formula & symmetry & case & functional & ionization potential [eV] \\
\hline
ordered Hf$_{0.5}$Ti$_{0.5}$O$_2$(0 1 0) slab & P2$_1$2$_1$2 & film 10.1 angstroms in thickness & r2SCAN & 7.03 \\
ordered InP$_{0.8}$As$_{0.2}$(11$\bar{2}$0) slab & R3m & film 8.5 angstroms in thickness & LDA & 5.29 \\
CdCl$_2$ & R$\bar{3}$m & 2D slab, 2 monolayers & rVV10 & 8.08 \\
vacancy-ordered double perovskite K$_2$PtBr$_6$(1 1 1) slab & - & film 12.2 angstroms in thickness & r2SCAN & 6.53 \\